MgZnGeO₄ (P4₁22, #91) by hybrid DFT (HSE06) -> calculated least direct gap 4.85 eV, calculated band gap with spin-orbit coupling 4.73 eV, density 5.23 g/cm³, energy above competing phases -6 meV/atom
NiPtS₂(112) slab (I4₁22, #98), spin polarisation off by DFT (r2SCAN) -> surface energy 0.79 J/m²